Q: What does r2SCAN shifted to the HSE06 gap give for Li5TaO5 (C2/c)?
A: The refractive index along the b axis at 589 nm is 1.77, the index of refraction at 589 nm along a principal axis tilted 3° from a is 1.79 and the refractive index at 589 nm for light polarized nearly perpendicular to the ab plane is 1.80.

Q: What does r2SCAN shifted to the HSE06 gap give for Tl₂TiTe₃O₁₂ (C2, No. 5)?
A: The 589 nm refractive index for polarization 55° off the c-axis is 2.06, the refractive index along the b axis at 589 nm is 2.06 and the index of refraction at 589 nm along a principal axis tilted 20° from a is 2.14.

Task: estimate the r2SCAN+U shifted to the HSE06 gap result for NaCaMnO₄ (Cmcm, No. 63).
Answer: refractive index along the a axis at 589 nm 1.91, refractive index along the b axis at 589 nm 1.97 and RI at 589 nm (along c) 1.98

Q: What does r2SCAN+U+rVV10 shifted to the HSE06 gap give for Ca₂MnO₃Cl (P4/nmm, No. 129)?
A: The ordinary refractive index at 589 nm is 2.02 and the RI at 589 nm (along c) is 1.92.

Task: estimate the r2SCAN+rVV10 shifted to the HSE06 gap result for Cs4AgBr2Cl (P2/m).
Answer: index of refraction at 589 nm along a principal axis tilted 16° from a 1.91, 589 nm refractive index for polarization 35° off the c-axis 1.92 and refractive index along the b axis at 589 nm 2.00

Task: estimate the r2SCAN shifted to the HSE06 gap result for Li₃Sm₂DyS₆ (C2/m, No. 12).
Answer: index of refraction at 589 nm for light polarized perpendicular to the ab-plane 2.38, refractive index along the b axis at 589 nm 2.51 and refractive index along the a axis at 589 nm 2.51

Task: estimate the r2SCAN+rVV10 shifted to the HSE06 gap result for Cs₄CeY₃S₈ (R-3m, No. 166).
Answer: ordinary refractive index at 589 nm 2.08 and RI at 589 nm (along c) 2.03

Task: estimate the r2SCAN+U shifted to the HSE06 gap result for CsVO(PO₄) (P2₁2₁2₁, No. 19).
Answer: refractive index along the a axis at 589 nm 1.71, refractive index along the b axis at 589 nm 1.64 and RI at 589 nm (along c) 1.66

Q: What does r2SCAN shifted to the HSE06 gap give for Nb₂FePtSn₂ (I-42d, No. 122)?
A: The ordinary refractive index at 589 nm is 6.99 and the RI at 589 nm (along c) is 7.40.

Q: What does r2SCAN+U shifted to the HSE06 gap give for Na2WF6 (P42/mnm)?
A: The ordinary refractive index at 589 nm is 1.49 and the RI at 589 nm (along c) is 1.51.

Task: estimate the r2SCAN+rVV10 shifted to the HSE06 gap result for C₈H₉NO₅S (P-1, No. 2).
Answer: index of refraction at 589 nm along a principal axis tilted 18° from a 1.55, 589 nm refractive index for polarization 33° off the c-axis 1.91 and RI (λ = 589 nm, close to the ac-plane normal) 2.03

Q: What does r2SCAN+U shifted to the HSE06 gap give for Na₂Co₂MnO₆ (C2/m, No. 12)?
A: The index of refraction at 589 nm for light polarized perpendicular to the ab-plane is 2.03, the refractive index along the b axis at 589 nm is 2.38 and the refractive index along the a axis at 589 nm is 2.38.

Q: What does r2SCAN shifted to the HSE06 gap give for RaMg2RuH8 (P42/mmc)?
A: The ordinary refractive index at 589 nm is 2.05 and the RI at 589 nm (along c) is 2.12.

Q: What does r2SCAN+rVV10 shifted to the HSE06 gap give for TlYOSe (P4/nmm, No. 129)?
A: The ordinary refractive index at 589 nm is 3.76 and the RI at 589 nm (along c) is 3.25.

Q: What does r2SCAN shifted to the HSE06 gap give for K₂AmF₆ (Immm, No. 71)?
A: The refractive index along the a axis at 589 nm is 1.48, the refractive index along the b axis at 589 nm is 1.52 and the RI at 589 nm (along c) is 1.54.

Task: estimate the r2SCAN+rVV10 shifted to the HSE06 gap result for C6H16Cl2GeN8 (C2/c).
Answer: refractive index at 589 nm nearly parallel to a* 1.66, 589 nm refractive index for polarization 8° off the c-axis 1.77 and refractive index along the b axis at 589 nm 1.90

Q: What does r2SCAN+rVV10 shifted to the HSE06 gap give for CsPd2Cl5 (Pnma)?
A: The refractive index along the a axis at 589 nm is 2.17, the refractive index along the b axis at 589 nm is 2.15 and the RI at 589 nm (along c) is 2.04.

Q: What does r2SCAN+U shifted to the HSE06 gap give for Li₂PbMnF₆ (R3, No. 146)?
A: The ordinary refractive index at 589 nm is 1.66 and the RI at 589 nm (along c) is 1.65.

Task: estimate the r2SCAN+rVV10 shifted to the HSE06 gap result for CuAsF₅ (C2/c, No. 15).
Answer: refractive index along the b axis at 589 nm 1.51, index of refraction at 589 nm along a principal axis tilted 11° from a 1.61 and 589 nm refractive index for polarization 21° off the c-axis 1.69

Q: What does r2SCAN+rVV10 shifted to the HSE06 gap give for K2LiSbS4 (I-42m)?
A: The ordinary refractive index at 589 nm is 2.16 and the RI at 589 nm (along c) is 2.31.

Task: estimate the r2SCAN+U shifted to the HSE06 gap result for Mn₂GaO₄ (P4₁22, No. 91).
Answer: ordinary refractive index at 589 nm 2.18 and RI at 589 nm (along c) 1.97

Q: What does r2SCAN+rVV10 shifted to the HSE06 gap give for SrCuSb (P6₃/mmc, No. 194)?
A: The ordinary refractive index at 589 nm is 5.98 and the RI at 589 nm (along c) is 5.34.

Q: What does r2SCAN+rVV10 shifted to the HSE06 gap give for NdI₂Br (C2/m, No. 12)?
A: The 589 nm refractive index for polarization 44° off the c-axis is 2.04, the refractive index along the b axis at 589 nm is 2.07 and the index of refraction at 589 nm along a principal axis tilted 24° from a is 2.13.

Q: What does r2SCAN+rVV10 shifted to the HSE06 gap give for C8H12N2O2 (P21/c)?
A: The index of refraction at 589 nm along a principal axis tilted 10° from a is 1.61, the refractive index along the b axis at 589 nm is 2.09 and the 589 nm refractive index for polarization 18° off the c-axis is 2.09.